When W$_{\mathrm{i}}$ in monoclinic HfO$_{2}$ (charge +1, spin 1/2, about C1 symmetry, nucleus: Hf with 7 O at 2.04 to 2.26 Å, 4.94 Å from the atom with the most spin) is calculated with PBEsol on HSE06 geometries, the net spin on the atom (in its Voronoi cell) is 0.009 electrons.

We ran DD-PBE0 on HSE06 geometries on Ta on Si's site in diamond cubic Si (space group Fd-3m) (charge 0, spin 1/2, about D2d symmetry, nucleus: Ta with 4 Si at 2.51 Å, part of the defect and with the most spin) and found that its net spin on the atom (in its Voronoi cell) is 0.645 electrons.

When Al$_{\mathrm{Si}}$–V$_{\mathrm{N}}$ in beta-Si$_{3}$N$_{4}$ (charge -1, spin 1/2, on the N site with 3 Si at a mean 1.73 Å, about Cs symmetry, nucleus: Si with 3 N at 1.76 to 1.78 Å, with the most spin) is calculated with DD-PBE0 on HSE06 geometries, the net spin on the atom (in its Voronoi cell) is 0.302 electrons.

We ran DD-PBE0 on HSE06 geometries on F$_{\mathrm{C}}$–V$_{\mathrm{C}}$ in 4H-SiC (4H polytype, charge 0, spin 1/2, on the quasi-cubic site of C and the quasi-cubic site of C, about C1 symmetry, nucleus: Si with 4 C at 1.85 to 1.90 Å, 2.9 Å from the atom with the most spin) and found that its net spin on the atom (in its Voronoi cell) is 0.027 electrons.

When As$_{\mathrm{Si}}$–N$_{\mathrm{O}}$ in alpha-quartz SiO$_{2}$ (space group P3$_{2}$21, #154) (charge +1, spin 1/2, about C1 symmetry, nucleus: Si with 3 O at 1.59 to 1.60 Å and 1 N at 1.76 Å, 1.76 Å from the atom with the most spin) is calculated with hybrid DFT (HSE06), the net spin on the atom (in its Voronoi cell) is -0.001 electrons, the net s spin on the atom (in its PAW sphere) is -0.004 electrons, the net p spin on the atom (in its PAW sphere) is -0.008 electrons and the net d spin on the atom (in its PAW sphere) is 0.002 electrons.

We ran hybrid DFT (HSE06) on F$_{\mathrm{O}}$–Li$_{\mathrm{Zn}}$ in InGaZnO$_{4}$ (space group P2/m, #10) (Ga and Zn ordered in rows, charge +2, spin 1, on the O site with 3 In and 1 Zn at a mean 2.12 Å, about C1 symmetry, nucleus: F with 1 Li at 2.04 Å and 3 In at 2.29 to 2.33 Å, part of the defect, 2.79 Å from the atom with the most spin) and found that its net spin on the atom (in its Voronoi cell) is 0.007 electrons and its net p spin on the atom (in its PAW sphere) is 0.008 electrons.

When H$_{\mathrm{i}}$–H$_{\mathrm{i}}$ in rutile TiO$_{2}$ (space group P4$_{2}$/mnm, #136) (charge +1, spin 1/2, about C1 symmetry, nucleus: Ti with 6 O at 1.99 to 2.04 Å, with the most spin) is calculated with DD-PBE0 on HSE06 geometries (remark: this charge is never the stable one), the net spin on the atom (in its Voronoi cell) is 0.589 electrons.

When V$_{\mathrm{O}}$–V$_{\mathrm{Si}}$ in sinoite (Si$_{2}$N$_{2}$O) (charge 0, spin 1, about C1 symmetry, nucleus: Si with 1 O at 1.63 Å and 3 N at 1.69 to 1.74 Å, 1.69 Å from the atom with the most spin, the higher in isotropic coupling's size of 2 such) is calculated with PBEsol on HSE06 geometries (remark: the ground state is unsure), the net spin on the atom (in its Voronoi cell) is 0.009 electrons.

When Cu$_{\mathrm{Si}}$ in zinc-blende SiGe (an ordered alloy, charge 0, spin 1/2, about Cs symmetry, nucleus: Si with 4 Ge at 2.40 Å, 6.07 Å from the atom with the most spin) is calculated with PBEsol on HSE06 geometries (remark: not the lowest state that a search found; not HSE06's ground state; probably depends on the cell's size; a mean over unlike nuclei or directions; sensitive to the k-mesh), the net spin on the atom (in its Voronoi cell) is 0.014 electrons.

We ran DD-PBE0 on HSE06 geometries on Ti$_{\mathrm{Hf}}$ in HfZrO$_{4}$ (space group Pc, #7) (polar orthorhombic phase, Hf and Zr in alternate (001) planes, charge -1, spin 1/2, about C1 symmetry, nucleus: Ti with 7 O at 2.03 to 2.42 Å, part of the defect and with the most spin) and found that its net spin on the atom (in its Voronoi cell) is 0.903 electrons.